First-principles data

According to ωB97X-D3(BJ), gaseous SbCl4 (name: antimony tetrachloride) has a shortest center-to-ligand Sb-Cl distance of 2.291 angstrom, a longest centre–ligand distance r_max(Sb–Cl) of 2.394 angstrom, a min ∠Cl-Sb-Cl of 99 degrees and a ∠(Cl–Sb–Cl)_max of 152 degrees.